Task: estimate the DFT-r2SCAN result for K2InBiI4Br2 (P1).
Answer: mean electron mass 0.31 m_e